Pr2W3O12 (C2/c): calculated and measured properties

Density. Calculations give 6.68 g/cm³ with hybrid DFT (HSE06) and 6.74 g/cm³ with DFT (r2SCAN). In the lab it is 6870 kg/m³, or 6.87 g/cm³.